crystal & space group & case & functional & remark & result \\
\hline
Ag$_3$MgAu$_6$Al$_2$O$_6$ (001) & Cm & sites: 2 & RPA, on RPBE's structures & - & adsorption energy of CO in the random phase approximation -1.24 eV \\
TiSiAs (001) & P4/nmm & sites: 1 & RPA, on RPBE's structures & - & adsorption energy of CO in the random phase approximation -0.20 eV \\
KAg$_3$Au$_2$ (10$\bar{1}$1) & P6/mmm & sites: 2 & RPA, on RPBE's structures & relaxed again to a volume 9% larger than its try's & adsorption energy of CO in the random phase approximation -0.07 eV \\
Zr$_3$Sn$_2$C$_2$ (0001) & R$\bar{3}$m & sites: 1 & RPA, on RPBE's structures & - & adsorption energy of CO in the random phase approximation 0.02 eV \\
NbGaGe (100) & Fdd2 & sites: 2 & RPA, on RPBE's structures & - & adsorption energy of CO in the random phase approximation -1.13 eV \\
HfTi$_2$Ru$_3$ (11$\bar{2}$0) & P$\bar{3}$m1 & sites: 2 & RPA, on RPBE's structures & - & adsorption energy of CO in the random phase approximation -1.85 eV \\
Mg$_4$HfTi$_3$N$_8$ (01$\bar{1}$2) & R$\bar{3}$m & sites: 2 & the study of adsorption in the RPA (on RPBE's orbitals and r²SCAN+rVV10's structures) & - & adsorption energy of CO in the random phase approximation -0.24 eV; RPA site-preference energy of CO (top minus best other site) -0.34 eV \\
ThHfPd6 & P63/mmc & (0001) surface, sites: 2 & RPA, on RPBE's structures & - & adsorption energy of CO in the random phase approximation -0.69 eV \\
Ni$_2$As (010) & Cmc2$_1$ & sites: 2 & RPA, on RPBE's structures & - & adsorption energy of CO in the random phase approximation -1.14 eV \\
HfTiNb$_2$C$_4$ (111) & P2/m & sites: 2 & RPA, on RPBE's structures & - & adsorption energy of CO in the random phase approximation -0.52 eV \\
MgPt$_2$Al$_2$ (001) & I4/mmm & sites: 1 & RPA, on RPBE's structures & - & adsorption energy of CO in the random phase approximation -0.88 eV \\
ZrP$_2$ (001) & P4/nmm & sites: 2 & RPA, on RPBE's structures & - & adsorption energy of CO in the random phase approximation -0.30 eV \\